Simulation summary

compound & symmetry & observed & functional & result \\
\hline
La$_2$Rh$_3$PdSi$_4$ & P$\bar{4}$m2 & - & DFT-r2SCAN & permittivity at 633 nm (ε1) -3.3; permittivity at 633 nm (ε2) 13 \\
La$_2$SnSe$_5$ & Pbam & - & r2SCAN+rVV10 & mean Bader charge (La) 1.84 e; mean Bader charge (Sn) 1.32 e; mean Bader charge (Se) -1.00 e \\
FePaOsO$_6$ & C2/c & - & r2SCAN+U & mean Bader charge (Fe) 1.55 e; mean Bader charge (Pa) 2.94 e; mean Bader charge (Os) 2.27 e; mean Bader charge (O) -1.13 e \\
Gd$_2$Cl$_3$ & C2/m & band gap = 0.85 eV (from slope of log resistivity vs 1/T, resistivity versus temperature) & DFT-HSE06 & calculated band gap 1.14 eV \\